Calculated properties

crystal & symmetry & case & functional & remark & m$_e$* [m_0] & expt. \\
\hline
CsRbAl$_2$As$_2$O$_7$ & Imm2 & - & r2SCAN & - & 1.10 & - \\
Na$_3$Li$_3$Cl$_4$I$_2$ & P2/m & - & PBEsol & - & 0.40 & - \\
La6Ag2SiGeS14 & P3 & - & r2SCAN & - & 1.02 & - \\
Na2ZnSnO4 & C2/m & - & PBEsol+D3 & - & 0.30 & - \\
scandium indium tantalum oxide (ScInTa$_2$O$_8$) & Cm & - & PBE & - & 1.25 & - \\
Y5Sc3In4N12 & I-4m2 & - & PBEsol & - & 0.22 & - \\
β-GaSe & - & - & r²SCAN+D4 & doubtful & 0.13 & electron mass = 0.5 m_e (hexagonal, in the basal plane) \\
aluminum indium gallium phosphide (AlIn$_2$Ga$_2$P$_5$) & I$\bar{4}$m2 & - & r²SCAN+rVV10 & - & 0.38 & - \\
lithium silver antimonide (Li$_2$AgSb) & Cmcm & - & PBE & doubtful: the gap is so narrow that the bands may be inverted & 0.20 & - \\
Cu2WS2Se2 & Fmm2 & - & rev-vdW-DF2 & doubtful & 1.14 & - \\
MgPbF4 & P4/mmm & - & r2SCAN & - & 0.89 & - \\
GaAlSbAs & Pm & - & LDA & doubtful: the gap is so narrow that the bands may be inverted & 0.04 & - \\
Hf$_4$Sn$_2$SiGeO$_{16}$ & Pmmm & - & PBE & - & 0.35 & - \\
rubidium potassium sulfide (RbKS$_3$) & Cmc2$_1$ & - & optB88-vdW & - & 0.59 & - \\
PbSnSTe & R3m & - & GLLB-SC & - & 0.16 & - \\
ordered SnSe$_{0.5}$S$_{1.5}$ & P1 & - & r2SCAN & - & 0.35 & - \\
InAl$_2$PAs$_2$ & Cm & - & PBEsol & - & 0.33 & - \\
W$_3$MoSe$_4$TeS$_3$ & Pm & - & PBE+D3(BJ) & doubtful & 0.64 & - \\
Cs$_2$SnPbCl$_3$Br$_3$ & Pm & - & LDA & - & 0.21 & - \\
indium gallium aluminum arsenide (InGa$_2$Al$_2$As$_5$) & Cm & - & LAK & - & 0.09 & - \\
Al$_4$Ga$_2$NP$_2$As$_3$ & Cm & - & r2SCAN & - & 0.15 & - \\
6R-PbI$_2$ & - & - & r²SCAN+rVV10 & - & 0.36 & - \\
magnesium lead oxide (Mg$_2$PbO$_4$) & Fd$\bar{3}$m & - & PBE & - & 0.11 & - \\
rhombohedral BiI3 & R-3 & sheet, 1 layer & LDA & - & 0.42 & - \\